When a slab model of the (112̄0) surface of Ca₂N (about 9 Å thick, with barium in place of the outermost calcium) is calculated with PBEsol (remark: doubtful), the substituent–host nearest-neighbor distance in the film is 2.400 Å.

When a (110) film of NbO (about 8 Å thick, with Ru for the outermost Nb) is calculated with PBEsol (remark: doubtful: the result may have an error that comes from the set-up or the analysis), the substituent–host nearest-neighbor distance in the film is 2.105 Å.

When a (11-20) film of HgCdSe2 (about 9 Å thick, with S for the outermost Se) is calculated with PBE (remark: doubtful), the substituent–host nearest-neighbor distance in the film is 2.435 Å.